DFT results

Formula, Space group, Theory, n_max at 1310 nm
AuInSe2, Cc, "r2SCAN with the gap of HSE06, with independent particles", 2.86